Computed values

compound & space group & case & method & remark & result \\
\hline
wurtzite aluminium nitride & P63mc & Vac(N)-C(N) complex, charge -1, spin 1/2, about Cs symmetry, nucleus: Al with 3 N at 1.89 to 1.91 Å, 3.07 Å from the atom with the most spin & HSE06 & the isotropic part lacks core polarization & ²⁷Al principal hyperfine constant A_ii (smallest in magnitude) 175 MHz; intermediate-magnitude principal component of A(²⁷Al) 179 MHz; largest-magnitude principal value of the ²⁷Al hyperfine tensor 220 MHz \\
molybdenum–tin neutral-atom pair in isolation & - & lowest state found, impact parameter b = 0, vs. E_cm & scalar-relativistic CCSD(T) & not checked against measurements & turning-point distance for a collision energy of 3000 eV 0.501 angstrom \\
bond cleavage in CO2* forming CO* + O* on Si-terminated tetragonal MoSi2(112) after preadsorption of 12.1 O atoms nm⁻² & - & simulation cell of 1.24 nm² in the surface plane & harmonic transition-state theory on r2SCAN+rVV10//rev-vdW-DF2 & the same calculation in rev-vdW-DF2 missed its lab check on clean surfaces' barriers; the layer has a lower arrangement that the search missed; the barrier may be too high, as the path starts above the reactants' lowest state; the surface itself rearranges; the layer rearranges into a higher form than its reference, and a lower one may exist; may include a further rebuilding of the surface & log10(s_r) at 300 °C, with s_r the reactive sticking coefficient without blocking by the layer -6.8 \\
hcp Ru(0001) / 7.2 Cl atoms per nm² / CsCl-type RuAl(110) junction & - & lowest layer listed first, 15 and 8 surface cells matched, strain within 2%, close-packed rows parallel & LAK + Landauer transport & the same calculation in r2SCAN missed its lab check on sharp joins of pure metals; an idealized interface; a lower structure may exist & area-specific resistance 2.89 fΩ m²; mean electron reflection probability for incidence from the lower Ru 83.2 %; average reflection probability of electrons arriving from the overlying RuAl 79.1 %; specific Landauer conductance (per unit area) 0.2809 ×10¹⁵ S/m² \\
α-Al2O3 & R-3c & Mg on Al's site next to a vacancy of O, in its lowest form at each charge & r2SCAN & not checked against measurements & lowest principal value of the elastic dipole tensor for q = -1, E_F = E_VBM (positive = expansive) -1.3 eV; intermediate principal value of the elastic dipole tensor (positive = expansive) for charge state -1, Fermi level at the VBM 7.2 eV; largest principal elastic dipole component, q = -1, Fermi level referenced to and set at the VBM (positive sign for lattice dilation) 8.9 eV \\
amorphous InGaZnO4 (cooled at 3 K/ps) & - & O atom (bonded to 1 In and 2 Ga; 3.18 Å from the defect) at an O vacancy (charge 0; the missing O was bonded to 3 In; nearest metals In at 1.7 Å, In at 2.1 Å, In at 2.4 Å, Ga at 2.9 Å and Ga at 3.5 Å) & r2SCAN & not checked against measurements; a learned potential made the glass; with the core hole its sign may differ & initial-state chemical shift of the O 1s binding energy from its mean in the defect-free film 0.14 eV; initial-state O 1s core-level binding energy shift relative to the same atom in the defect-free structure 0.34 eV \\
O at the coincidence interface of Ru(0001) with β-Si3N4(0001) & - & most stable interstitial site, one solute atom per 1.58 nm², matched at 25:3 surface cells, rotated by 30°, Si3N4 strained by 2.6% and 2.6% & r2SCAN & not checked against measurements; an idealized interface, with no sites tried inside the Si3N4 & ΔE_seg from a bulk Ru interstitial site (negative = attractive) -3.43 eV \\
BH2OH adsorbate on W(110) & - & - & RPBE//rev-vdW-DF2 & the same calculation in rev-vdW-DF2 missed its lab check & adsorption energy (negative values indicate binding) -1.66 eV; formation energy (gas-phase references: BH3, H2O, H2) -2.97 eV \\